First-principles data

Calculations on TS2 of H2O2-mediated oxidation of the In-As bond in the In(OH)2(H2O)-AsH2 cluster (InAs model) in aqueous solution (2 further explicit waters, etchant at 1 mol/L, multistep oxidation; at this point: As-O forms, In-As breaks, O-O breaks and H transfer) with ωB97M-V/SMD//B3LYP-D4 (remark: probably too high, as this functional overestimates saddles with a long O-O bond) yield an In–As(leaving group) Wiberg bond index of 0.53, an IAO charge on the central In atom of 1.41 e and an IAO charge on the leaving As of -0.12 e.